the aqueous cleavage of the Ge-N bond of GeF3-NH2 (a cluster model of the oxidised surface of a nitride of Ge) by HF, 3 further explicit waters, etchant at 1 mol/L, associative path by r²SCAN-D4/SMD//B3LYP-D4 (remark: this method missed its lab check; the change with temperature is unreliable) → common logarithm of the transition-state theory (TST) rate per bond per second in 1 molar etchant at 80 °C -0.4